Task: estimate the HSE06-D3(BJ)//r2SCAN+rVV10 result for the reaction Ru(CO)3(dmbd·H)* + H2 → RuH(CO)3* + dmbd·H2 on amorphous Ta2O5 with 4.7 OH per nm², carrying the product of O-H* + Ru(dmbd)(CO)3 → O-Ru(CO)3(dmbd·H)* (supercell area of 1.27 nm²) (remark: not checked against measurements; one patch of a glass that a learned potential made; the precursor's own reaction is doubtful; the slab has a lower form).
Answer: ΔE$_{rxn}$ (separated reactants → adsorbed products) -0.31 eV, reaction energy between isolated reactants and isolated products 0.70 eV, reaction energy between isolated reactants and isolated products, surface annealed 0.47 eV and byproduct desorption energy, E$_{des}$ 1.02 eV

Task: estimate the optB88-vdW//rev-vdW-DF2 result for the reaction cyclo[CH(Si)CHCHCHCH]* → (Cp)* + Si* on Si-terminated C49-TiSi2(021) (axes a < c < b) (remark: not checked against measurements).
Answer: reaction energy for separately adsorbed reactants and products 0.06 eV

Task: estimate the ωB97M-V//r2SCAN+rVV10 result for the reaction O-H* + Ru(dmpd)2 → O-Ru(dmpd)* + Hdmpd (Ru(dmpd)2 = bis(2,4-dimethylpentadienyl)ruthenium) on amorphous SiO$_2$ with 4.1 OH per 100 Å² of surface (supercell area of 1.45 nm²) (remark: not checked against measurements; one patch of a glass that a learned potential made; the slab has a lower form).
Answer: ΔE$_{rxn}$ (separated reactants → adsorbed products) -0.67 eV, reaction energy between isolated reactants and isolated products 0.88 eV, reaction energy between isolated reactants and isolated products, surface annealed 0.83 eV and byproduct desorption energy, E$_{des}$ 1.55 eV

Q: What does rev-vdW-DF2 give for CH$_2$OH* → CHOH* + H* on Al/Ni-terminated NiAl(110) (remark: not checked against measurements)?
A: The reaction energy for separately adsorbed reactants and products is 0.31 eV.

Task: estimate the optB88-vdW//rev-vdW-DF2 result for scission of surface-bound CCCO into surface-bound C2 and CO on Rh(211) (remark: not checked against measurements).
Answer: reaction energy for separately adsorbed reactants and products -0.75 eV

Q: What does r2SCAN+rVV10 give for the reaction Si2Cl6 → Si2Cl5* + Cl* at a full inhibitor layer of (dimethylamino)trimethylsilane (bound by SiMe3(NMe2) → SiC5H14N* + ½ H2; 2.0 per nm²) on bare tungsten(110) (supercell area of 1.48 nm²) (remark: not checked against measurements; other bonds change too; the inhibitors move aside, over an unknown barrier)?
A: The ΔE$_{rxn}$ (separated reactants → adsorbed products) is -3.57 eV.

Q: What does RPBE//rev-vdW-DF2 give for the elementary step cyclo[C(CHCH$_2$)CCCHCH]* + O* -> cyclo[C(CHCH)CCCHCH]* + OH* on the Ru(10$\bar{1}$5) surface (remark: not checked against measurements)?
A: The reaction energy for separately adsorbed reactants and products is 0.52 eV.

Q: What does HSE06-D3(BJ)//r2SCAN+rVV10 give for the reaction O-H* + HfI4 → O-HfI3* + HI at a full inhibitor layer of ethanol (bound by EtOH + OH* → C2H5O* + H2O; 5.9 per nm²), less one molecule per cell, on amorphous HfO2 with 6.7 OH per nm² (1.19 nm² cell) (remark: not checked against measurements; one patch of a glass that a learned potential made)?
A: The reaction energy between isolated reactants and isolated products is 0.27 eV.

Q: What does rev-vdW-DF2 give for the surface reaction CH$_3$CH$_2$CH$_2$_ads → CH$_3$CHCH$_2$_ads + H_ads on single-crystal Cu(111) (remark: not checked against measurements)?
A: The reaction energy for separately adsorbed reactants and products is 0.02 eV.

Task: estimate the rev-vdW-DF2 result for the dissociation of Si$_3$H$_8$* into SiH$_3$SiH$_2$SiH$_2$* and H* on the Si-terminated CoSi$_2$(111) surface precovered with 16.1 Si atoms/nm² (A = 1.12 nm²) (remark: not checked against measurements).
Answer: reaction energy for separately adsorbed reactants and products -0.93 eV

Task: estimate the optB88-vdW//r2SCAN+rVV10 result for the reaction O-H* + SiMe3(NMe2) → O-SiMe3* + HNMe2 (SiMe3(NMe2) = (dimethylamino)trimethylsilane) on amorphous Al2O3 with 7.2 OH per nm² (1.11 nm² cell) (remark: not checked against measurements; one patch of a glass that a learned potential made; the slab has a lower form).
Answer: reaction energy between isolated reactants and isolated products -1.10 eV

Task: estimate the r2SCAN+rVV10//rev-vdW-DF2 result for formation of cyclo[C(CHCH)CHCHCHCHCH]* and H* from cyclo[C(CHCH$_2$)CHCHCHCHCH]* on the Mo(321) facet (remark: not checked against measurements).
Answer: reaction energy for separately adsorbed reactants and products -0.31 eV